{"compound": "Hf2RuN3", "space_group": "P-3m1, trigonal", "method": "LAK", "density of electronic states g(E) within roughly 0.4 eV on either side of the Fermi level [states/eV per atom]": 0.146}
{"compound": "Cu3S2Se", "space_group": "P-6m2, hexagonal", "system": "ε_[0001] = +1.2%, uniaxial", "method": "rev-vdW-DF2", "density of electronic states g(E) within roughly 0.4 eV on either side of the Fermi level [states/eV per atom]": 0.304}
{"compound": "SnSi9C2", "space_group": "Cm, monoclinic", "system": "ε_[010] = -3%, uniaxial", "method": "GFN1-xTB (tight binding)", "density of electronic states g(E) within roughly 0.4 eV on either side of the Fermi level [states/eV per atom]": 0.164, "ΔE vs. the undeformed cell [meV atom⁻¹]": 6.385, "uniaxial stress (tension positive) [GPa]": -3.615}
{"compound": "Ru2Ni3Zn", "space_group": "P4/mmm, tetragonal", "system": "same cell size and shape as Fe2Ni3Zn", "method": "vdW-DF2", "density of electronic states g(E) within roughly 0.4 eV on either side of the Fermi level [states/eV per atom]": 0.997}
{"compound": "PdSe (palladium monoselenide)", "space_group": "P42/m, tetragonal", "system": "ε_[110] = -2.4%, uniaxial", "method": "DFT-PBEsol", "density of electronic states g(E) within roughly 0.4 eV on either side of the Fermi level [states/eV per atom]": 0.227, "ΔE vs. the undeformed cell [meV atom⁻¹]": 2.460, "uniaxial stress (tension positive) [GPa]": -1.594}
{"compound": "Hf3ZrNb2N6", "space_group": "P3m1, trigonal", "system": "biaxially strained by -3% in the (0001) plane", "method": "DFT (LDA)", "density of electronic states g(E) within roughly 0.4 eV on either side of the Fermi level [states/eV per atom]": 0.324}
{"compound": "Co4NiSi10", "space_group": "Immm", "method": "AM05", "density of electronic states g(E) within roughly 0.4 eV on either side of the Fermi level [states/eV per atom]": 0.290}
{"compound": "Hf8C3N3", "space_group": "C2/m, monoclinic", "system": "biaxially strained by +1% in the (001) plane", "method": "DFT-PBEsol", "density of electronic states g(E) within roughly 0.4 eV on either side of the Fermi level [states/eV per atom]": 0.432, "ΔE vs. the undeformed cell [meV atom⁻¹]": 3.318, "⟨σ_∥⟩ (tension positive) [GPa]": 4.153}
{"compound": "V2TaMoO8", "space_group": "Cmmm, orthorhombic", "system": "ε_[100] = -0.75%, uniaxial", "method": "DFT-PBE", "density of electronic states g(E) within roughly 0.4 eV on either side of the Fermi level [states/eV per atom]": 0.479, "spin polarisation near the Fermi level [%]": 77.12, "largest atomic spin magnetic moment [μ_B]": 1.538, "ΔE vs. the undeformed cell [meV atom⁻¹]": 0.974, "uniaxial stress (tension positive) [GPa]": -3.309}
{"compound": "PtPdSi2", "space_group": "Cc, monoclinic", "method": "DFT (LDA)", "density of electronic states g(E) within roughly 0.4 eV on either side of the Fermi level [states/eV per atom]": 0.257}
{"compound": "W2MoReS8", "space_group": "P3m1, trigonal", "method": "GFN1-xTB (tight binding)", "density of electronic states g(E) within roughly 0.4 eV on either side of the Fermi level [states/eV per atom]": 0.276}
{"compound": "W3VS4Se4", "space_group": "P-6m2, hexagonal", "method": "DFT-PBEsol", "density of electronic states g(E) within roughly 0.4 eV on either side of the Fermi level [states/eV per atom]": 0.227, "spin polarisation near the Fermi level [%]": -17.51, "largest atomic spin magnetic moment [μ_B]": 0.475}
{"compound": "cubic copper(I) arsenide", "method": "PBE+D3(BJ)", "density of electronic states g(E) within roughly 0.4 eV on either side of the Fermi level [states/eV per atom]": 0.231}
{"compound": "Pb6Si5C", "space_group": "P3m1, trigonal", "system": "same cell size and shape as Sn6Si5C", "method": "DFT-PBEsol", "density of electronic states g(E) within roughly 0.4 eV on either side of the Fermi level [states/eV per atom]": 0.415}
{"compound": "Hf3P4", "space_group": "I-43d, cubic", "method": "DFT-PBE", "density of electronic states g(E) within roughly 0.4 eV on either side of the Fermi level [states/eV per atom]": 0.178}
{"compound": "Co7PtPd6", "space_group": "P4/mmm, tetragonal", "system": "under 4 GPa", "method": "DFT-PBEsol", "density of electronic states g(E) within roughly 0.4 eV on either side of the Fermi level [states/eV per atom]": 1.203, "spin polarisation near the Fermi level [%]": -70.34, "largest atomic spin magnetic moment [μ_B]": 1.859}